DFT results

Crystal  Space group  Case  Theory  Remark  Result
tetragonal CsRbLi$_{2}$S$_{2}$  P4mm, No. 99  -  Hartree-Fock  doubtful: the cell isn't fully relaxed  lowest optical phonon at the zone centre (negative if imaginary) 57.24 cm⁻¹
orthorhombic Cd$_{3}$PbTe$_{4}$  Pmm2, No. 25  -  PBEsol  -  lowest optical phonon at the zone centre (negative if imaginary) 14.01 cm⁻¹; mean electronic relative permittivity 8.920; long-wavelength refractive index (mean over directions) 2.987
tetragonal Lu$_{2}$ZrRh  P4/mmm, No. 123  -  r²SCAN  doubtful  lowest optical phonon at the zone centre (negative if imaginary) 69.84 cm⁻¹
tetragonal K$_{2}$CdSiTe$_{4}$  I$\bar{4}$2m, No. 121  -  r²SCAN  -  lowest optical phonon at the zone centre (negative if imaginary) 45.34 cm⁻¹
HfZrW2Ge2  I4mm  on the lattice of HfZrV2Ge2  PBEsol  -  lowest optical phonon at the zone centre (negative if imaginary) 106.1 cm⁻¹
Cd5Al3  P4/mmm  -  PET-OMat-S (machine-learned potential)  -  lowest optical phonon at the zone centre (negative if imaginary) 29.48 cm⁻¹
orthorhombic Hf$_{5}$ZrGa$_{2}$N$_{2}$  Amm2, No. 38  lattice parameters set to ZrV$_{5}$Ga$_{2}$N$_{2}$ values  r²SCAN  -  lowest optical phonon at the zone centre (negative if imaginary) 100.1 cm⁻¹
half-Heusler HfRhBi  -  -  N12  -  lowest optical phonon at the zone centre (negative if imaginary) 139.8 cm⁻¹
cubic ZrNbAl$_{4}$  F$\bar{4}$3m, No. 216  under biaxial strain of +1% in the (001) plane, other dimensions fixed  HSE06  -  lowest optical phonon at the zone centre (negative if imaginary) 131.2 cm⁻¹
tetragonal WAl  P4/mmm, No. 123  lattice parameters set to TiAl values  PBEsol  -  lowest optical phonon at the zone centre (negative if imaginary) 200.4 cm⁻¹
triclinic SrAu$_{2}$SiSSe$_{3}$  P1, No. 1  lattice parameters set to SrAg$_{2}$SiSSe$_{3}$ values  MACE-MPA-0 (machine-learned potential)  -  lowest optical phonon at the zone centre (negative if imaginary) 28.02 cm⁻¹
Ti2TaAl3  P-3m1  -  PET-OMAD-S (machine-learned potential)  -  lowest optical phonon at the zone centre (negative if imaginary) 114.2 cm⁻¹
tetragonal BaLaO  P4/nmm, No. 129  -  PBEsol  doubtful: it relaxed to a cell whose proportions differ from the given one's by over 8%  lowest optical phonon at the zone centre (negative if imaginary) 21.05 cm⁻¹
fluorite-type CoSi2  Fm-3m  +4.5% shear strain between [110] and [001]  PET-OMat-S (machine-learned potential)  -  lowest optical phonon at the zone centre (negative if imaginary) 306.8 cm⁻¹
CaAgSn3  I4mm  -  PBEsol  -  lowest optical phonon at the zone centre (negative if imaginary) 24.80 cm⁻¹
KAgZnS2  P2/c  on the lattice of KAgCdS2  r²SCAN  -  lowest optical phonon at the zone centre (negative if imaginary) 23.49 cm⁻¹; mean electronic relative permittivity 4.258; long-wavelength refractive index (mean over directions) 2.063